Simulation summary

monoclinic Hf6ZrC3N4 [C2/m], neutral v_C center (site 1 of 2), 42 atoms per supercell, pure elements as reference; r²SCAN+SOC (remark: doubtful: it includes the strain energy of another functional's geometry); formation energy 2.1 eV
tetragonal Ti3Ta2Ru4Co [P4mm], (110)-oriented surface, 6.4-Å-thick slab; HSE06; work function 4.6 eV
Mg4Zr5 [I4/mmm]; EAM (force field); volume 22 Å³ per atom
monoclinic LuWO4 [P2/c], (010)-oriented surface, 16.4-Å-thick slab; HSE06 (remark: doubtful: it includes the strain energy of another functional's geometry); surface energy 0.6 J/m²
trigonal Zr6GeSb2 [P31m], neutral Zr_Sb center, supercell size: 27 atoms; r²SCAN+SOC; density of states within about 0.4 eV of the Fermi level 0.660 states/eV per atom
tetragonal Ta5AlSi2 [I4/mcm]; PBEsol; density of states within about 0.4 eV of the Fermi level 0.282 states/eV per atom; shear modulus (Hill average) 140.3 GPa; Young's modulus (Hill average) 345.7 GPa; elastic constant C11 420.5 GPa; elastic constant C12 103.7 GPa; elastic constant C13 127.2 GPa
monoclinic ordered Sc0.125In0.875N [C2/m], neutral Li_i center, supercell size: 32 atoms; r2SCAN; calculated widest gap near the Fermi level 0.771 eV; calculated gap between filled and empty levels 0.000 eV
tetragonal CaGa3Al [I4mm], (100)-oriented surface, 6.5-Å-thick slab; r2SCAN; mean distance to the nearest neighbour 2.726 Å; distance between the film's outermost nuclei 4.702 Å; shortest distance between two atoms 2.583 Å
TaPt2Si3, (010) film, slab thickness of about 9 Å, surface indexed in the ordered cell; mBEEF; density of states within about 0.2 eV of the Fermi level 0.389 states/eV per atom
YAgAl4Ge2 [R-3m], Cu substituting for Ag, 1 in 4; LDA; density of states within about 0.4 eV of the Fermi level 0.237 states/eV per atom
trigonal ordered Ag2Al0.5Ga0.5 [P321]; HSE12s; density of states within about 0.4 eV of the Fermi level 0.259 states/eV per atom
tetragonal Ta5W3 [P4/mmm], neutral W_Ta center (site 2 of 3), supercell size: 32 atoms, chemical potential limit: Ta-rich; PET-OMat-S (machine-learned potential); formation energy 0.1 eV